First-principles data

PBE0-D3(BJ) on r2SCAN+rVV10 geometries run on vitreous GeSe, reaction Ge-Se + HF → Ge-F + H-Se of one molecule with one Ge-Se bond, attack on the Ge of an GeSe2 unit at one 2.55 Å bond chosen for a low saddle point, leaving Se shared by 2 Ge with a bridging angle of 107° (remark: a learned potential made the glass; the attacked bond doesn't fully break) finished: calculated band gap E_g at Γ for the transition structure = 1.91 eV, calculated cell bandgap at the Γ point after the reaction = 1.89 eV
PBE0-D3(BJ) on r2SCAN+rVV10 geometries run on vitreous La2Si2O7, reaction La-O + HCl → La-Cl + H-O of one molecule with one La-O bond, single 2.41 Å bond chosen for low E_TS, 7 O around the attacked La, 1 Si and 2 La around the leaving O, whose other bonds make 97° and 121° with this one (remark: a learned potential made the glass; the molecule falls apart with no barrier; the attacked bond doesn't fully break) finished: calculated cell bandgap at the Γ point after the reaction = 6.83 eV
PBE0-D3(BJ) on r2SCAN+rVV10 geometries run on amorphous Si4O5N2, reaction Si-N + H2 → Si-H + H-N of one molecule with one Si-N bond, at one 1.71 Å bond picked as typical, with the attacked Si bonded to 1 O and 3 N, and the leaving N to 3 Si at angles of 113° and 119° to the bond (remark: a learned potential made the glass; the attacked bond doesn't fully break) finished: calculated band gap E_g at Γ for the transition structure = 5.98 eV, calculated cell bandgap at the Γ point after the reaction = 5.90 eV
PBE0-D3(BJ) on r2SCAN+rVV10 geometries run on vitreous Y2Si2O7, reaction Si-O + HF → Si-F + H-O of one molecule with one Si-O bond, one site chosen for a low-lying TS, bond length 1.58 Å, attacked Si neighbors: 4 O, leaving O neighbors: 1 Si + 2 Y, angles to the bond: 99°, 158° (remark: a learned potential made the glass; the molecule splits at another bond first; the attacked bond doesn't fully break) finished: calculated cell bandgap at the Γ point after the reaction = 6.74 eV
PBE0-D3(BJ) on r2SCAN+rVV10 geometries run on vitreous HfAl2O5, reaction Al-O + H2 → Al-H + H-O of one molecule with one Al-O bond, attack on Al in one AlO4 unit, breaking a representative 1.79 Å bond to O with 2 Al and 2 Hf neighbors at 107°, 109° and 110° to that bond (remark: a learned potential made the glass; the attacked bond doesn't fully break) finished: calculated band gap E_g at Γ for the transition structure = 6.15 eV, calculated cell bandgap at the Γ point after the reaction = 5.92 eV
PBE0-D3(BJ) on r2SCAN+rVV10 geometries run on amorphous SiBCN with 8 at.% H (Si28B24N54C8H10 model), reaction Si-N + HBr → Si-Br + H-N of one molecule with one Si-N bond, single 1.76 Å bond chosen for low E_TS, 4 N around the attacked Si, 1 H and 2 Si around the leaving N, whose other bonds make 123° and 123° with this one (remark: the glass is a bond-switching model; this glass's gap and easiest reactions may be those of defects; the molecule splits at another bond first; the attacked bond doesn't fully break) finished: calculated cell bandgap at the Γ point after the reaction = 4.31 eV
PBE0-D3(BJ) on r2SCAN+rVV10 geometries run on vitreous GeSe2, reaction Ge-Se + HBr → Ge-Br + H-Se of one molecule with one Ge-Se bond, single typical site: bond length 2.65 Å, Ge under attack with 3 Se neighbors, departing Se with 3 Ge neighbors and angles to the bond of 97° and 105° (remark: a learned potential made the glass; the attacked bond doesn't fully break) finished: calculated band gap E_g at Γ for the transition structure = 2.29 eV, calculated cell bandgap at the Γ point after the reaction = 2.25 eV
PBE0-D3(BJ) on r2SCAN+rVV10 geometries run on vitreous MgSiO3, reaction Mg-O + NH3 → Mg-NH2 + H-O of one molecule with one Mg-O bond, at a representative 2.09 Å Mg–O bond, with the attacked Mg coordinated by 5 O, and the leaving O by 1 Si and 3 Mg at 91°, 95° and 104° to that bond (remark: a learned potential made the glass; a higher saddle may lie on the way) finished: calculated band gap E_g at Γ for the transition structure = 6.03 eV
PBE0-D3(BJ) on r2SCAN+rVV10 geometries run on amorphous HfSiO4, reaction Hf-O + H2S → Hf-SH + H-O of one molecule with one Hf-O bond, at one 2.09 Å bond picked for a low transition state, with the attacked Hf bonded to 6 O, and the leaving O to 3 Hf at angles of 97° and 151° to the bond (remark: a learned potential made the glass; the attacked bond doesn't fully break) finished: calculated band gap E_g at Γ for the transition structure = 6.24 eV, calculated cell bandgap at the Γ point after the reaction = 5.83 eV
r2SCAN+rVV10 run on amorphous Al3O3N, reaction Al-N + H2 → Al-H + H-N of one molecule with one Al-N bond, at one 1.89 Å bond picked as typical, with the attacked Al bonded to 1 O and 3 N, and the leaving N to 4 Al at angles of 82°, 88° and 114° to the bond (remark: a learned potential made the glass; the attacked bond doesn't fully break) finished: calculated band gap E_g at Γ for the transition structure = 3.67 eV, calculated cell bandgap at the Γ point after the reaction = 3.65 eV
PBE0-D3(BJ) on r2SCAN+rVV10 geometries run on vitreous InGaZnO4, reaction Ga-O + HCl → Ga-Cl + H-O of one molecule with one Ga-O bond, at a typical 1.92 Å Ga–O bond (attacked Ga with CN = 5 to O, leaving O bound to 1 Ga + 2 Zn + 1 In, angles 102°, 105° and 109° to the bond) (remark: a learned potential made the glass; the molecule falls apart with no barrier; the attacked bond doesn't fully break) finished: calculated cell bandgap at the Γ point after the reaction = 3.21 eV
PBE0-D3(BJ) on r2SCAN+rVV10 geometries run on vitreous Ta3N5, reaction Ta-N + CH3OH → Ta-OCH3 + H-N of one molecule with one Ta-N bond, single 1.98 Å bond picked for low TS energy, attacked Ta 5-fold coordinated by N, leaving N 3-fold coordinated by Ta with its other bonds at 95° and 159° to this one (remark: a learned potential made the glass) finished: calculated band gap at Γ of the host cell before the molecule is added = 3.08 eV, calculated zone-centre energy gap of the cell before the neighbouring molecule reacts = 2.69 eV